Simulation summary

HSE06 gives a complex of a vacancy on the oxygen sublattice and a nitrogen dopant on an oxygen site in rhombohedral perovskite LaAlO3 a pairing energy (energy cost of separating the pair) for Fermi energy at mid-gap of 0.58 eV and a pairing energy (energy cost of separating the pair) for Fermi energy at the conduction band edge of 0.18 eV. HSE06 gives a complex of a silicon dopant on a zirconium site and a germanium dopant on a zirconium site in baddeleyite (ZrO2) (remark: some electrons of Ge_Zr–Si_Zr(-4) may be the host's own; some electrons of Si_Zr(-2) may be the host's own; a level of Ge_Zr–Si_Zr may be missing) a pairing energy (energy cost of separating the pair) for Fermi energy at the conduction band edge of -0.28 eV.